Computed values

F adsorbed on Al/Rh-terminated RhAl(110), the most weakly bound atom of an adsorbed layer of 10.6 F atoms/nm² (8 per cell), with the others left on the surface, most stable site
functional: rev-vdW-DF2
remark: the layer reconstructs the surface, and other reconstructions may be lower; metastable, as a structure with another adatom moved lies lower
wavenumber ν̃ of the lowest of three localised fluorine vibrations in a static lattice: 114 cm-1
ν_mid(F) (middle of 3 modes, fixed host): 205 cm-1
vibrational wavenumber of F in the frozen host (highest of its three modes): 344 cm-1

iPrOH adsorbed on bare GaN(10-10), coverage 1.01 per nm², intact
functional: ωB97M-V//r2SCAN+rVV10
remark: not checked against measurements; at best metastable, as a reacted form is lower in r2SCAN+rVV10
E_ads (negative for stable adsorption): -1.78 eV

TiAl3 (titanium trialuminide) (I4/mmm), one I atom captured by the Al monovacancy, the lowest of the inequivalent Al sites
functional: RPBE on rescaled r2SCAN geometries
remark: not checked against measurements; the lowest interstitial has a host atom off its site, which may take a high barrier to reach; a lower, broken-up form of the interstitial isn't counted; includes the vacancy's move to another kind of site
base-10 logarithm of the number of vacancies per host atom needed to bind half of the iodine atoms at 100 °C: -68.0
base-10 logarithm of the number of vacancies per host atom needed to bind half of the iodine atoms at 400 °C: -37.8
base-10 logarithm of the number of vacancies per host atom needed to bind half of the iodine atoms at 800 °C: -23.8

alpha-quartz germanium oxide (P3_121), Be-on-Ge substitution (Be(Ge))
functional: DD-RSH-CAM
remark: not converged with the cell's size; the carriers may be the host's own; a charge may not be stable; the host's gap may be too wide
(4+/3+) transition level above the valence band: 1.44 eV
(4+/3+) transition level below the conduction band: 6.94 eV

gas-phase protolysis Rh(hfac)(CO)2 + HN(CH3)2 → Rh(N(CH3)2)(CO)2 + Hhfac, Hhfac: hexafluoroacetylacetone (enol), hfac: hexafluoroacetylacetonate
functional: PW6B95-D3(BJ)//ωB97X-D3(BJ)
remark: the same calculation in ωB97M-V missed its lab check on transition metals' reaction enthalpies
molar reaction enthalpy Δ_rH at T = 298 K: 149.3 kJ mol⁻¹

amorphous SiO2 with 4.1 OH per nm², band of the C-C stretch of CH3 bonded to C (mixed with the N-C stretch of CH2 bonded to C and N; rock of CH3 bonded to C; the lower in wavenumber of 2 such; one mode per cell) at the reacting site before the step O-H* + O-Hf(NEtMe)3* → (O)2Hf(NEtMe)2* + HNEtMe (earlier: Hf(NEtMe)4 binds at O-H and loses NEtMe as HNEtMe), 1.5 nm² cell
functional: DFT (PBEsol)
remark: not checked against measurements; one small patch, and a learned potential made the glass; rough, from few k-points
in-plane infrared intensity I_x + I_y per cell: 16 km/mol

one substitutional In at a first-layer N site on TiN(100), In relaxes off the site
functional: r2SCAN+rVV10 on rescaled rev-vdW-DF2 geometries
remark: the same calculation in rev-vdW-DF2 missed its lab check on pure metals; run without spin, though it may be magnetic
N→In substitution energy, In from gaseous InH3 minus 3/2 H2, N to gaseous NH3 minus 3/2 H2: 0.57 eV

antipolar Pbca-Hf0.25Zr0.75O2 with 3.12% of the host cations replaced by germanium, stress-free, one quasi-random Zr24Hf7GeO64 cell
functional: r2SCAN+rVV10
effective coordination number (ECN) of O: 3.4
mean bond length of oxygen atoms: 2.134 Å

hydroxylated wz-ZnO(0001) (5.6 μ-OH nm⁻²), C atom (bonded to O and Mo, and to O of the surface) of intact adsorbed Mo(CO)6, coverage 0.92 per nm²
functional: PBEsol ΔSCF on r2SCAN+rVV10 geometries
remark: its lab check passed, but had no case like this; the slab has an unscreened polarization field; the slab's own field lowers the top's lines by roughly 0.2 eV against the substrate's; a bond of the surface opens; less sure, as electrons probably drifted into a level that the hole pulls down
C 1s binding energy (referenced to the vacuum level of the adsorbate-free surface, calibrated to one measured line): 289.78 eV

germanium-I, complex formed by a substitutional S dopant and the O interstitial (S(Ge)–O(i)), at the measured lattice, charge +1, spin 1/2, about C1 symmetry, nucleus: Ge with 4 Ge at 2.44 to 2.45 Å, 3.92 Å from the atom with the most spin
functional: hybrid DFT (HSE06)
remark: the isotropic part lacks core polarization
principal HFCC A(⁷³Ge), smallest in magnitude: -22.5 MHz
intermediate-magnitude principal value of the ⁷³Ge hyperfine tensor: -23.3 MHz
principal ⁷³Ge HFCC of greatest magnitude: -27.5 MHz

a-Ga-Zn-O (cation ratio Ga:Zn = 2:1), Ga atom (bonded to 4 O; 3.28 Å from the defect) at an O vacancy holding one H (charge +1; as H on metal; the missing O was bonded to 2 Ga and 2 Zn; nearest metals Ga at 1.7 Å, Ga at 2.2 Å, Zn at 2.5 Å, Zn at 2.5 Å and Zn at 2.9 Å)
functional: LAK on r2SCAN geometries
remark: such values missed their lab check; a learned potential made the glass; the sign means little, as η is near 1
gallium-71 quadrupolar coupling C_Q: -11.5 MHz

a-Ga-Zn-O (cation ratio Ga:Zn = 1:5), O atom (bonded to 4 Zn; 2.93 Å from the defect) at an O vacancy holding one H (charge +1; as H on metal; the missing O was bonded to 4 Zn; nearest metals Zn at 1.6 Å, Zn at 2.0 Å, Zn at 2.1 Å, Zn at 2.9 Å and Zn at 3.5 Å)
functional: DFT (r2SCAN)
remark: not checked against measurements; a learned potential made the glass; without the cell's charged background, about 0.2 eV higher per unit of positive charge; with the core hole its sign may differ
initial-state O 1s core-level binding energy shift relative to the O average in the defect-free film: -0.02 eV
defect-induced initial-state shift in the O 1s binding energy of the same atom: 0.15 eV

a-InGaZnO (In:Ga:Zn = 1:4:1), O atom (bonded to 2 In and 1 Zn at 1.91 to 2.19 Å), defect-free, quenched sample 4
functional: LAK on r2SCAN geometries
remark: such values missed their lab check; a learned potential made the glass
¹⁷O C_Q: 4.91 MHz

m-zirconium oxide, complex formed by a Cl-on-O substitution and a Nb-on-Zr substitution (Cl(O)–Nb(Zr)), charge 0, spin 1, on the O site with 3 Zr at a mean 2.09 Å, about C1 symmetry, nucleus: Nb with 6 O at 2.11 to 2.24 Å and 1 Cl at 2.36 Å, part of the defect and with the most spin
functional: DD-PBE0 on HSE06 geometries
remark: transition-metal guests' couplings missed their lab check; the orbital term is left out, and may be large
axial part (A∥ − A_iso)/2 of the niobium-93 hyperfine tensor: 25.0 MHz

Al (aluminum) (Fm-3m), interstitial O paired with Mo substituting for Al, 108-site supercell, 4.31 Å apart, sharing 1 host neighbour, O beside 4 Al
functional: RPBE on rescaled r2SCAN geometries
remark: not checked against measurements; may not be converged with the k-mesh
E_bind (> 0 attractive, < 0 repulsive): 0.042 eV

otherwise H-terminated Si(110), reaction AsH3(g) → AsH2* + H* (dissociative adsorption) at two top atoms that face each other across a trough (bare Si and bare Si), 1.25 nm² cell
functional: r2SCAN+rVV10
remark: not checked against measurements
adsorption energy prior to reaction, negative for binding: -0.23 eV
reaction energy ΔE, separated reactants → product: -2.64 eV

bixbyite indium sesquioxide (Ia-3), complex formed by a Si-on-In substitution and a Zn-on-In substitution (Si(In)–Zn(In)), charge +1, spin 1/2, on the In site with 6 O at a mean 2.19 Å and the In site with 6 O at a mean 2.19 Å, about C1 symmetry, nucleus: Zn with 5 O at 2.03 to 2.21 Å, part of the defect, 4.54 Å from the atom with the most spin
functional: PBEsol on HSE06 geometries
remark: a lower, rearranged state exists
⁶⁷Zn quadrupolar coupling constant C_Q: -15.4 MHz
Voronoi spin population of the atom: 0.000 electrons

the aqueous cleavage of the Ti-N bond of Ti(OH)3-NHTi(OH)3 (a cluster model of the oxidised surface of a nitride of Ti) by HF2⁻ with NH4⁺, 3 further explicit waters, etchant at 1 mol/L, its parts already together, a path on which the metal first binds the new group
functional: ωB97M-V/SMD//B3LYP-D4
remark: this method missed its lab check; rough, as its top isn't a saddle; the metal has fewer neighbors than in many solids, so may react far more easily than its film; the metal may hold too few waters; ωB97M-V's barriers on metals are below measured ones; forms with a further bridge, which can be much lower, were left out
free energy of activation ΔG_act (25 °C, max. rise from reactants or any prior minimum): 23.5 kJ mol⁻¹
log10 k (Eyring, per bond, k in s⁻¹, 25 °C, 1 M preassociated etchant): 8.7

bilayer of boron phosphide on MoSSe (Se-Mo-S from the bottom) in AbA Bc stacking, sites lettered from the bottom, anions in capitals, strained to a common lattice
functional: r2SCAN+rVV10
remark: not checked against measurements
VBM at K relative to the vacuum level above: -5.358 eV
layer-projected weight of the valence band maximum (VBM) on layer 1 from the bottom: 2 %
layer-projected weight of the valence band maximum (VBM) on layer 2 from the bottom: 98 %
E_C(K) − E_vac,top: -4.337 eV
layer-projected weight of the conduction band minimum (CBM) on layer 1 from the bottom: 10 %
layer-projected weight of the conduction band minimum (CBM) on layer 2 from the bottom: 90 %

free-standing (-111) slab of monoclinic (P21/c) HfO2 with 5 cation layers, with 1 HF taken up on each face per 44 Å² cell
functional: r2SCAN+rVV10
remark: not checked against measurements; sensitive to the arrangement of H
magnitude of the vacuum potential step across the slab: 0.00 eV
ionisation potential shift relative to the clean slab (measured from the bulk valence band maximum, averaged over the two faces): -0.40 eV

indium substituting for hafnium near the interface of amorphous HfO2 on amorphous In3GaZn2O8, 1.2 Å into the amorphous HfO2 from interface 2, at a site bonded to 6 O
functional: hybrid DFT (HSE06)
remark: one site in one model; involves a charge at which the stack's own anions bond to each other; this method missed its lab check
effective U for charge state 0: -0.58 eV

θ-TaN(0001), with a full layer of NH in the places of the next N, reaction N-H* + SiMe3(NMe2) → N-SiMe3* + HNMe2 (first ligand exchange), 0.89 nm² cell
functional: r2SCAN+rVV10
remark: not checked against measurements; its electronic state is in doubt
adsorption energy prior to reaction, negative for binding: -0.73 eV
E_rxn (separated products vs. separated reactants): -0.38 eV
energy of reaction from isolated reactants to adsorbed products, before any product desorbs: -0.83 eV
desorption energy E_des (gaseous product): 0.45 eV

a-InGaZnO (In:Ga:Zn = 1:1:2), 13 O atoms (those within 4 Å of the defect) at an O vacancy holding one H (charge +1; as H on metal; the missing O was bonded to 1 Ga and 2 Zn; nearest metals Ga at 1.9 Å, Zn at 1.9 Å, Zn at 2.5 Å, Ga at 3.3 Å and Zn at 3.4 Å)
functional: DFT (r2SCAN)
remark: not checked against measurements; a learned potential made the glass; without the cell's charged background, about 0.2 eV higher per unit of positive charge
average defect-induced change in the initial-state O 1s binding energy of the same atoms: 0.24 eV

unsupported 6-cation-layer Hf0.5Zr0.5O2 (110) slab cleaved from the tetragonal P42/nmc phase, indexed on a 3.6 × 3.6 × 5.2 Å cell, Hf and Zr in alternate planes, with 1 × (O replaced by NH) on each face per 26 Å² cell
functional: HSE06 on r2SCAN+rVV10 geometries
remark: not checked against measurements; the bare film is only metastable; it may have no barrier to the lower form; only metastable
formation energy per NH replacing one O of the pristine slab, using NH3 and producing H2O (negative if favorable): 0.829 eV

Mo (Im-3m), Ti-Cl pair (Ti on Mo's site and Cl on Mo's site), 108-site supercell, 2.40 Å apart, on lattice sites 2.73 Å apart, sharing 1 host neighbour
functional: DFT (r2SCAN)
remark: this method missed its lab check on indium's pairs in Cu and Ag
E_bind (> 0 attractive, < 0 repulsive): 0.161 eV

Zn-decorated Σ9 (221)[1-10] symmetric tilt grain boundary in fcc Rh, substituting for Rh, 2.31 solute atoms per nm²
functional: PBEsol + Landauer transport
remark: the same calculation in r2SCAN missed its lab check on pure metals' clean boundaries; may not be converged
solute-induced increase in specific grain boundary resistance: 0.078 fΩ m²
specific resistance: 0.485 fΩ m²
average reflection probability R: 52.1 %
Landauer–Büttiker conductance per unit area: 1.075 ×10¹⁵ S/m²

oxidation by aqueous ClO⁻ of the Si-Si bond at a (100)-like Si(OH)F-Si edge site of the H-terminated Si10 cage model of silicon, 3 further explicit waters, etchant at 1 mol/L, multistep oxidation
functional: ωB97M-V/SMD//B3LYP-D4
remark: this method missed its lab check; no saddle was found, so a constrained structure stands in for it
Gibbs energy of activation Δ‡G for TS1 measured from the isolated reactants (formation of the Si-O bond, 25 °C): 21.6 kJ mol⁻¹

BiSbTe3 (P2/m), Y-on-Bi substitution (Y(Bi)), an ordered alloy, with the pure elements as reservoirs
functional: hybrid DFT (HSE06)
remark: an unsure finite-size correction; a hybrid suits this metal reservoir poorly; not checked against measurements
energy of defect formation with the Fermi level at the gap centre: -3.45 eV
preferred defect charge q with the electron chemical potential at mid-gap: 0.00 e
E_f(q = 0, E_F = E_VBM): -3.45 eV

In2O3 (Ia-3) with I on 4.17% of the O sites (1.9×10²¹ cm⁻³), periodic array of neutral dopants, at the undoped r2SCAN lattice, no spin-orbit coupling
functional: DFT (r2SCAN)
remark: the same calculation in HSE06 missed its lab check
optical band gap widening of the undoped host with the same number of electrons in the rigid-band model: 1.716 eV
m*_e,opt of the undoped host in the RBA at matched carrier density: 0.463 m₀
bare plasma energy for the same number of electrons in the rigid bands of the undoped host: 2.38 eV

solid Zn(C8H14NO)2 (C8H14NO has SMILES CCCN=C(C)C=C(C)[O-]), molecular crystal, space group C2, 2 formula units per primitive cell
functional: rev-vdW-DF2
remark: this method missed its lab check on differences between like compounds; probably too high, as the crystal has no thermal expansion or disorder
entropy change from crystal to vapour at 298 K and a pressure of 1 bar: 265 J/(mol K)

gas-phase dissociative electron attachment e⁻ + Hf(vinyl)(NMe2)3 → Hf(vinyl)(NMe2)2⁻ + NMe2
functional: B2GP-PLYP-D3(BJ)//ωB97X-D3(BJ)
remark: not checked against measurements
thermochemical onset at 0 K: 4.10 eV

single Li adatom on free-standing pristine monolayer 1H-MoS2 under 6% biaxial tensile strain, where it lands, in a periodic sheet of 81 atoms
functional: HSE06+rVV10 on r2SCAN+rVV10 geometries
remark: the spin state depends on the k-mesh
HOMO level, with the atom-side vacuum level as zero: -5.28 eV
LUMO energy relative to the vacuum level on the atom's side: -4.83 eV